compound; system; theory; remark; result
amorphous InGaZnO4 with 6.9 OH groups/nm²; Cl atom (bonded to Ga of the surface) of reacted SiH2Cl2 (split into ClH2Si (on O) and Cl (on Ga)), adsorbate coverage of 0.86 per nm²; r2SCAN ΔSCF on r2SCAN+rVV10 geometries; "not checked against measurements; one small patch, and a learned potential made the glass; the surface is metastable, as it has a lower form; other products may be lower"; "Cl 2p3/2 binding energy shift relative to Cl bonded to Si in gas-phase SiH2Cl2 -2.94 eV; ΔBE_initial(Cl 2p3/2) vs. Cl bonded to Si in SiH2Cl2(g) -1.60 eV; final-state term of ΔBE(Cl 2p3/2) vs. gas-phase SiH2Cl2 (reference Cl bonded to Si) -1.34 eV"
amorphous SiO2 with 4.1 OH per nm²; "bis(ethylcyclopentadienyl)ruthenium adsorbed on a full inhibitor layer of dichlorodimethylsilane (bound by SiMe2Cl2 + H* → SiC2H6Cl* + HCl; 2.8 per nm²), 1.45 nm² cell"; transition-state theory on ωB97M-V//r2SCAN+rVV10; "not checked against measurements; one patch of a glass that a learned potential made; the slab has a lower form; with estimated vibrations"; "log10(k_des/s⁻¹) for molecular desorption at 150 °C 10.8; log10(k_des/s⁻¹) for molecular desorption at 250 °C 12.3"